Simulation summary

Compound & Symmetry & Case & Functional & d$_{NN}$(Ru–Al) at q = +2 [angstrom] & d$_{NN}$(Ru–Al) at q = +1 [angstrom] \\
\hline
Al$_{4}$Sb$_{3}$As & P$\bar{4}$3m & ruthenium in an interstitial position (Ru$_{\mathrm{i}}$), alloy with an ordered atomic arrangement & HSE & 2.73 & 2.70 \\